Computed values

GGA-PBEsol run on orthorhombic Lu₃Sc₃Al₂N (Fmm2) finished: density of states N(E) averaged over approximately EF ± 0.2 eV = 0.811 states/eV per atom
LDA run on CuAu-ordered CuInS2 (P-4m2), +1% uniaxial strain along [110], other dimensions held finished: calculated bandgap energy = 0.0 eV [lab value: unstrained CuInS2 (chalcopyrite, I-42d): band gap = 1.5 eV (298 K)]
HISS run on GaB2NSb2 (P3m1) finished: average volume per atom = 16 Å³/atom
r²SCAN run on tetragonal ordered Ta₀.₇₅Nb₀.₂₅Ru (I4/mmm), [110] axis strained uniaxially by +1.6% finished: mean transverse normal strain = -0.449 %